{"formula": "Aurivillius-phase SrBi2Ta2O9", "sg": "Cmc21", "case": "substitutional Ba impurity at the Ta site", "xc": "DFT-HSE06", "highest thermodynamically stable charge state [e]": 1, "lowest thermodynamically stable charge state [e]": -3}
{"formula": "m-HfO2", "case": "substitutional C impurity at the O site complexed with a substitutional Nb impurity at the Hf site, charge -2, spin 1/2, on the O site with 4 Hf at a mean 2.20 Å, about C1 symmetry, nucleus: Hf with 6 O at 2.06 to 2.27 Å and 1 C at 2.20 Å, 3.43 Å from the atom with the most spin", "xc": "DFT-HSE06", "remark": "hardly checked against measurements for such a metal; the isotropic part lacks core polarization", "¹⁷⁷Hf principal hyperfine coupling constant (smallest in magnitude) [MHz]": 13.8, "hafnium-177 hyperfine interaction tensor eigenvalue with the middle absolute value [MHz]": 15.4, "¹⁷⁷Hf principal hyperfine coupling constant (largest in magnitude) [MHz]": 15.6}
{"formula": "TiSi", "sg": "Pnma", "case": "substitutional In impurity at the Ti site", "xc": "optB86b-vdW on r2SCAN geometries", "remark": "not checked against measurements", "solution energy of In relative to bulk In and bulk Ti [eV]": 4.15}
{"formula": "a single Pt adatom on Ta(110) under 3% of biaxial compression", "xc": "transition-state theory on PBEsol with r2SCAN+rVV10's prefactor", "remark": "not checked against measurements", "hopping rate per path in the easiest direction at 25 °C [s⁻¹]": 12, "hopping rate per path in the easiest direction at 100 °C [s⁻¹]": 1900, "hopping rate per path in the easiest direction at 250 °C [s⁻¹]": 630000, "hopping rate per path in the easiest direction at 400 °C [s⁻¹]": 1.6e+07}
{"formula": "NiAl", "sg": "Pm-3m", "case": "free-standing 1.92 nm diameter [111] nanowire, wire stoichiometry Al61Ni61, 122 atoms in the 1D unit cell, temperature 300 K, axial current flow", "xc": "RPBE on rescaled r2SCAN geometries", "remark": "not checked against measurements", "ballistic conductance G with a rigid -0.2 eV shift of the Fermi level [G₀]": 27.1, "ballistic conductance G with a rigid -0.1 eV shift of the Fermi level [G₀]": 24.6, "ballistic conductance G with a rigid +0.1 eV shift of the Fermi level [G₀]": 31.1, "ballistic conductance G with a rigid +0.2 eV shift of the Fermi level [G₀]": 30.4}
{"formula": "(2×2) phase of fcc-site O on Ir(111) at 1/4 ML coverage", "case": "surface Ir atom (bonded to O and 9 Ir, and to Cr of the adsorbate; 1.2 Å below the adsorbate-free surface's top heavy atom; one of 2 alike) beside reacted Cr(CO)6 (split into C4CrO4 (on Ir), CO2 (with O from the slab, with no bond to the surface) and CO (on Ir)), at a coverage of 0.98/nm²", "xc": "r2SCAN on r2SCAN+rVV10 geometries", "remark": "other products may be lower", "net Bader charge of the iridium atom in the ground state [e]": 0.18, "net Bader charge of the core-ionized iridium atom, core-hole charge included [e]": 0.02}
{"formula": "(101) surface of α-cristobalite SiO2 with 4.9 Q³ silanols/nm²", "case": "band of the O-H stretch of weakly hydrogen-bonded OH bonded to Si (3 modes per cell) at the reacting site before the step O-HfBr3* + H2O → O-HfBr2(OH)* + HBr (earlier: HfBr4 binds at O-H and loses Br as HBr), 1.6 nm² surface cell", "xc": "rev-vdW-DF2", "remark": "not checked against measurements", "per-cell infrared absorption intensity for light polarized normal to the surface [km/mol]": 96}
{"formula": "amorphous InGaZnO4 with 6.9 OH per nm²", "case": "C atom (in C6H18HfN3; bonded to 3 H and N; C-N 1.45 Å; one of 5 alike) of the adsorbed product of the step O-H* + Hf(NMe2)4 → O-Hf(NMe2)3* + HNMe2, coverage 0.86 per nm²", "xc": "PBEsol ΔSCF on r2SCAN+rVV10 geometries", "remark": "not checked against measurements; one small patch, and a learned potential made the glass; the surface is metastable, as it has a lower form; the product may have lower forms", "C 1s binding-energy shift relative to gas-phase Hf(NMe2)4 (C bonded to 3 H and N), averaged over 8 atoms of this kind [eV]": -1.00}
{"formula": "neutral La atom interacting with a neutral Re atom in vacuum", "case": "b = 0 trajectory on the lowest electronic state found, as a function of relative translational energy", "xc": "scalar-relativistic r2SCAN", "remark": "not checked against measurements", "minimum interatomic separation R_min in a collision at 1000 eV [Å]": 0.761, "minimum interatomic separation R_min in a collision at 3000 eV [Å]": 0.563}
{"formula": "Cl on O's site in amorphous In-Zn oxide (In:Zn = 2:1)", "case": "at an O site originally bonded to Zn at 1.96 Å, Zn at 2.04 Å, In at 2.13 Å, In at 2.20 Å", "xc": "DFT-r2SCAN", "remark": "a learned potential made the glass; not checked against measurements; one site in one model", "reaction energy for filling the oxygen vacancy with ½Cl2 (charge state +2 → +1, Fermi level at the CBM, negative if favorable) [eV]": -1.37}
{"formula": "gaseous MgCp(NHtBu)", "case": "name: (tert-butylamido)(cyclopentadienyl)magnesium", "xc": "binary-encounter-Bethe (BEB) theory on G0W0 levels//ωB97X-D3(BJ)", "remark": "not checked against measurements", "peak position of the electron-impact ionization cross section [eV]": 70}
{"formula": "bare GaP(110)", "case": "etch step *Ga + *PH2 + HBr(g) → *Ga-Br + PH3(g) (HBr turning PH2 into PH3; once the site has reacted with 2 HBr), 1.25 nm² cell", "xc": "r2SCAN+rVV10", "remark": "not checked against measurements; a better way to the gas may need less", "desorption energy (E_des) of the gas-phase product [eV]": 1.02}